DFT (r2SCAN) predicts that AuCuPdMg (F$\bar{4}$3m) has a d$_{NN}$(Mg–Au) of 2.69 angstrom, a d$_{NN}$(Mg–Pd) of 2.69 angstrom and a d$_{NN}$(Pd–Cu) of 2.69 angstrom.